DFT results

With r²SCAN, we obtain for a 2D sheet of SnSeTe (remark: doubtful: the gap is so narrow that the bands may be crossed or inverted) a computed smallest direct gap of 0.758 eV.